DFT results

Compound, Space group, Method, Theoretical band gap [eV]
Li2TiN2, "P-3m1, #164", DFT (PBEsol), 0.85